Calculations on trigonal KInZrCl₆ (space group P3̄1c) with r2SCAN+rVV10 yield a nearest neighbours (Zr–Cl) of 2.48 Å, a nearest neighbours (K–Cl) of 3.10 Å and a nearest neighbours (In–Cl) of 3.13 Å.
Calculations on rhombohedral EuNi₁₂B₆ (space group R3̄m) with r²SCAN yield a nearest neighbours (Ni–B) of 2.02 Å and a nearest neighbours (Eu–Ni) of 3.09 Å.
Calculations on orthorhombic Ag₂PuCl₆ (space group Pnnm) with r2SCAN+U yield a nearest neighbours (Pu–Cl) of 2.63 Å and a nearest neighbours (Ag–Cl) of 2.70 Å.
With r²SCAN, we obtain for tetragonal Sr₂RhAu₃Sn₄ (space group P4̄m2) a nearest neighbours (Au–Sn) of 2.68 Å, a nearest neighbours (Rh–Sn) of 2.68 Å and a nearest neighbours (Sr–Au) of 3.55 Å.
With r²SCAN, we obtain for tetragonal Rh₂NbIn (space group P4/mmm) a nearest neighbours (Rh–Nb) of 2.76 Å and a nearest neighbours (Rh–In) of 2.81 Å.
Calculations on monoclinic Rb₃CoF₆ (rubidium hexafluorocobaltate(III)) (space group C2/m) with r2SCAN+U yield a nearest neighbours (Co–F) of 1.91 Å and a nearest neighbours (Rb–F) of 2.67 Å.
With r²SCAN, we obtain for Hf3Ru5B2 (space group P4/mbm) a nearest neighbours (Ru–B) of 2.20 Å, a nearest neighbours (Hf–Ru) of 2.69 Å and a nearest neighbours (Hf–B) of 2.71 Å.
With r²SCAN, we obtain for hexagonal Ca₃MnN₃ (space group P6₃/m) a nearest neighbours (Mn–N) of 1.77 Å and a nearest neighbours (Ca–N) of 2.42 Å.